formula & symmetry & functional & remark & enthalpy of formation [eV per atom] \\
\hline
CaAuAl & P-62m & PET-OMAD-S (machine-learned potential) & - & -0.66 \\
VIn$_{3}$O$_{6}$ & R3 & r²SCAN & - & -2.03 \\
Mo2Re2S5Te2Se & Pm & vdW-DF2 & doubtful: it includes the strain energy of another functional's geometry & -0.34 \\
Ba$_{4}$Sr$_{2}$N$_{3}$H$_{3}$ & C2/m & r²SCAN & - & -0.69 \\